Computed values

compound	space group	case	method	result
Bi₂O₂Te	Fmmm, #69	-	MACE-MPA-0 (machine-learned potential)	V/N 21 Å3/atom
AlCo₂Fe₃	P4/mmm, #123	(1 1 0) surface plane, 5.9 Å film	MACE-MPA-0 (machine-learned potential)	specific surface energy 2.1 J/m2